When the reaction HfCp(NMe2)3 → C11H22HfN3* + H* (by C-H scission; HfCp(NMe2)3 = (cyclopentadienyl)tris(dimethylamido)hafnium) at a full inhibitor layer of butyltrihydroxysilane (bound by Si(nBu)(OH)3 → SiC4H11O3* + ½ H2; 5.4 per nm²) on clean Cu(111) (10 Pa gas pressure, 1.48 nm² cell) is calculated with transition-state theory on rev-vdW-DF2//r2SCAN+rVV10 (remark: not checked against measurements; a surface atom is drawn up, over an unknown barrier; from a constrained structure, not a true saddle; the final products' energy is unknown; the reference layer relaxed to a lower form; with estimated vibrations), the log10 of the net turnover frequency in s⁻¹ at 150 °C, neglecting competing reactions is -41.5, the log10 of the net turnover frequency in s⁻¹ at 250 °C, neglecting competing reactions is -34.1 and the log10 of the net turnover frequency in s⁻¹ at 350 °C, neglecting competing reactions is -29.0.
We ran rev-vdW-DF2//r2SCAN+rVV10 on the reaction HfCl4 → HfCl3* + Cl* at a full inhibitor layer of (dimethylamino)trimethylsilane (bound by SiMe3(NMe2) + H* → SiC3H9* + C2H7N; 2.8 per nm²), less one molecule per cell, on model of the native oxide film on cobalt, wurtzite CoO(0001) with bridging OH at a surface density of 5.7 nm⁻² (1.40 nm² supercell) (remark: not checked against measurements; this method nearly closes the oxide's gap) and found that its transition-state energy relative to the separated reactants is -2.75 eV, its activation energy from the adsorbed state is 0.23 eV, its shift of the transition-state energy by the inhibitor, inhibited less uninhibited surface, each at its best site is -0.40 eV and its energy change of reaction from isolated reactants to adsorbed products is -3.02 eV.
When the reaction HfCp(OMe)3 → Hf(C5H5)(OMe)2* + OMe* (HfCp(OMe)3 = (cyclopentadienyl)trimethoxohafnium) at a full inhibitor layer of butanethiol (bound by BuSH → C4H9S* + ½ H2; 6.1 per nm²) on clean W(110) (1.48 nm² supercell) is calculated with optB88-vdW//r2SCAN+rVV10 (remark: not checked against measurements; from a constrained structure, not a true saddle; the inhibitors move aside, over an unknown barrier), the transition-state energy relative to the separated reactants is 7.24 eV, the activation energy from the adsorbed state is 7.83 eV and the shift of the transition-state energy by the inhibitor, inhibited less uninhibited surface, each at its best site is 10.06 eV.
We ran ωB97M-V//r2SCAN+rVV10 on the reaction N-H* + Hf(NMe2)4 → N-Hf(NMe2)3* + HNMe2 (Hf(NMe2)4 = tetrakis(dimethylamido)hafnium) at a full inhibitor layer of octylphosphonic acid (bound by OctPO3H2 + NH2* → PC8H18O3* + NH3; 4.3 per nm²) on amorphous Si3N4 with 4.3 NH2 and 4.3 NH per nm² (1.16 nm² cell) (remark: not checked against measurements; from a constrained structure, not a true saddle; its edge-sharing tetrahedra may be unusually reactive; one patch of a glass that a learned potential made; other bonds change too; the slab has a lower form) and found that its transition-state energy relative to the separated reactants is 11.53 eV, its activation energy from the adsorbed state is 12.25 eV and its shift of the transition-state energy by the inhibitor, inhibited less uninhibited surface, each at its best site is 12.52 eV.
When the reaction O-[C3H9Si]* + HfCl4 → O-HfCl3* + [C3H9Si]Cl at a full inhibitor layer of (dimethylamino)trimethylsilane (bound by SiMe3(NMe2) → SiC3H9* + C2H6N*; 0.7 per nm²) on dehydrated surface of amorphous SiO₂ bearing strained, exposed Si centers and 1.4 free OH groups per square nanometer (1.45 nm² supercell) is calculated with HSE06-D3(BJ)//r2SCAN+rVV10 (remark: not checked against measurements; one patch of a glass that a learned potential made; the slab has a lower form), the transition-state energy relative to the separated reactants is 1.17 eV, the activation energy from the adsorbed state is 2.24 eV, the energy change of reaction from isolated reactants to adsorbed products is 0.29 eV and the overall reaction energy, separated reactants to separated products is -0.03 eV.
When the reaction Hf(NMe2)4 → C8H23HfN4* + H* (by C-H scission; Hf(NMe2)4 = tetrakis(dimethylamido)hafnium) at a full inhibitor layer of aniline (bound by aniline → C6H6N* + ½ H2; 3.4 per nm²), less one molecule per cell, on bare W-terminated WC(0001) (0.88 nm² supercell) is calculated with r2SCAN+rVV10 (remark: the layer has a lower form), the d(C–H) of the reacting pair at the TS is 1.50 Å, the d(H–W) of the reacting pair at the TS is 1.86 Å and the d(C–W) of the reacting pair at the TS is 2.58 Å.
When the reaction C6H15O3Si* → C6H14O3Si + H* at a full inhibitor layer of trimethoxy(propyl)silane (bound by Si(nPr)(OMe)3 → SiC6H15O3* + ½ H2; 1.8 per nm²) on bare Pt(111) (1.67 nm² cell) is calculated with transition-state theory on r2SCAN+rVV10 (remark: this method missed its lab check on layers' densities and losses; the loss may only thin the layer), the log10 of the net turnover frequency in s⁻¹ at 150 °C, neglecting competing reactions is -1.4, the log10 of the net turnover frequency in s⁻¹ at 250 °C, neglecting competing reactions is 3.0, the log10 of the net turnover frequency in s⁻¹ at 350 °C, neglecting competing reactions is 5.9 and the log10 of the net turnover frequency in s⁻¹ at 450 °C, neglecting competing reactions is 7.9.
When the reaction C3H9Si* → CH3* + C2H6Si* at a full inhibitor layer of chlorotrimethylsilane (bound by SiMe3Cl → SiC3H9* + Cl*; 2.0 per nm²) on bare Mo(110) (1.54 nm² cell) is calculated with RPBE//r2SCAN+rVV10 (remark: r2SCAN+rVV10 missed its lab check on layers' densities and losses; the products may lie far above their lowest places), the ΔE_rxn (adsorbed products) is 0.12 eV.
When dimethylbis(methylcyclopentadienyl)hafnium adsorbed on native oxide of molybdenum, modeled as amorphous MoO₃ with 4.1 OH per nm² (1.46 nm² supercell) is calculated with r2SCAN+rVV10 (remark: not checked against measurements; one patch of a glass that a learned potential made), the adsorption energy of the intact molecule, negative when bound is -0.99 eV.
We ran transition-state theory on optB88-vdW//r2SCAN+rVV10 on the reaction Ru(tmm)(CO)3 → Ru(tmm)(CO)2* + CO (Ru(tmm)(CO)3 = tricarbonyl(trimethylenemethane)ruthenium) at a full inhibitor layer of butylphosphonic acid (bound by BuPO3H2 + OH* → PC4H10O3* + H2O; 3.8 per nm²) on model Ru native oxide: disordered RuO₂ overlayer on Ru(0001), 3.8 OH per nm² (10 Pa gas pressure, 1.57 nm² cell) (remark: not checked against measurements; from a constrained structure, not a true saddle; its electronic state is in doubt; one patch of a glass that a learned potential made; the final products' energy is unknown; with estimated vibrations) and found that its log10 of the net turnover frequency in s⁻¹ at 150 °C, neglecting competing reactions is -41.8, its log10 of the net turnover frequency in s⁻¹ at 250 °C, neglecting competing reactions is -34.0 and its log10 of the net turnover frequency in s⁻¹ at 350 °C, neglecting competing reactions is -28.7.
We ran transition-state theory on optB88-vdW//r2SCAN+rVV10 on the reaction Ru(acac)(CO)2* + H2 → RuH(CO)2* + Hacac on Cu2O(100) with 5.6 bridging OH per nm² (a model of copper's native oxide), carrying the product of O-H* + Ru(acac)2(CO)2 → O-Ru(acac)(CO)2* + Hacac (10 Pa gas pressure, 1.43 nm² cell) (remark: not checked against measurements; a lower path may exist; the precursor's own reaction is doubtful; the reference surface relaxed to a lower form; the surface rearranged as it relaxed) and found that its Arrhenius activation energy for reaction from the adsorbed state (250 °C) is 1.31 eV, its log10 of the forward rate constant from the adsorbed state (s⁻¹) at 250 °C is 0.0, its log10 of the reverse rate constant in s⁻¹ at 250 °C is -0.7 and its log10 of the reaction probability at 250 °C is -11.5.
When the reaction C6H5S* + H2 → PhSH + H* at a full inhibitor layer of benzenethiol (bound by PhSH → C6H5S* + ½ H2; 2.8 per nm²) on bare TiN(100) (1.78 nm² cell) is calculated with RPBE//r2SCAN+rVV10 (remark: r2SCAN+rVV10 missed its lab check on layers' densities and losses; other bonds change too), the overall reaction energy, separated reactants to separated products is 0.54 eV and the byproduct desorption energy, E_des is -0.34 eV.
We ran transition-state theory on rev-vdW-DF2//r2SCAN+rVV10 on the reaction Ru(EtCp)2 → C14H17Ru* + H* (by C-H scission, with the H going to the surface's O; Ru(EtCp)2 = bis(ethylcyclopentadienyl)ruthenium) at a full inhibitor layer of (dimethylamino)trimethylsilane (bound by SiMe3(NMe2) → SiC3H9* + C2H6N*; 1.1 per nm²) on Ru(0001) + (2×2)-O_hcp at θ = 1/4 (10 Pa gas pressure, 1.76 nm² cell) (remark: not checked against measurements; from a constrained structure, not a true saddle; the inhibitors move aside, over an unknown barrier; with estimated vibrations) and found that its log10 of the forward rate constant from the adsorbed state (s⁻¹) at 250 °C is -7.6.
When the reaction PH2(tBu) → PH(tBu)* + H* (PH2(tBu) = (tert-butyl)phosphine) on Si₀.₅Ge₀.₅(100)-(2×1):Cl (1 Cl per dimer atom) (1.22 nm² supercell) is calculated with r2SCAN+rVV10 (remark: not checked against measurements; one random arrangement of the alloy), the energy change of reaction from isolated reactants to adsorbed products is 0.24 eV.
When the reaction [C6H6N]* + Hf(NO3)4 → NO3* + [C6H6N]Hf(NO3)3 at a full inhibitor layer of aniline (bound by aniline + OH* → C6H6N* + H2O; 4.2 per nm²), less one molecule per cell, on non-crystalline HfO₂ with 6.7 surface OH groups per square nanometer (10 Pa gas pressure, 1.19 nm² cell) is calculated with transition-state theory on rev-vdW-DF2//r2SCAN+rVV10 (remark: not checked against measurements; from a constrained structure, not a true saddle; in the adsorbed product the ligand only bridges to the surface; one patch of a glass that a learned potential made; with estimated vibrations), the log10 of the net turnover frequency in s⁻¹ at 150 °C, neglecting competing reactions is -9.6, the log10 of the net turnover frequency in s⁻¹ at 250 °C, neglecting competing reactions is -8.5 and the log10 of the net turnover frequency in s⁻¹ at 350 °C, neglecting competing reactions is -7.7.
We ran transition-state theory on optB88-vdW//r2SCAN+rVV10 on tetrakis(dimethylamido)hafnium adsorbed on a full inhibitor layer of aniline (bound by aniline → C6H6N* + ½ H2; 3.9 per nm²), less one molecule per cell, on bare TaN(100) (cubic, distorted) (1.54 nm² supercell) (remark: not checked against measurements; its electronic state is in doubt; the ideal slab's distortion is peculiar to this cell; with estimated vibrations) and found that its Arrhenius activation energy of molecular desorption at 250 °C is 1.14 eV, its log10 of the rate coefficient for molecular desorption in s⁻¹ at 150 °C is 5.5, its log10 of the rate coefficient for molecular desorption in s⁻¹ at 250 °C is 8.1 and its log10 of the rate coefficient for molecular desorption in s⁻¹ at 350 °C is 9.9.